A15 V₃Pd (+3.38% shear strain between [001] and [110]) was studied in DFT (r2SCAN), where its mean distance to the closest neighbouring atom equals 2.457 Å, its shortest V–X distance (X in the first shell) equals 2.391 Å and its distance from V to its farthest first-shell neighbor equals 2.988 Å.